Computed values

## AlN (aluminum nitride), ion: Al, by: vacancy, directions: 1
a search for hops corrected in HSE06 (with a learned potential, which alone relaxed some or all structures) results
remark: here with no correction for the supercell's size
migration barrier for Al by vacancies along the easiest path, by HSE06: 2.45 eV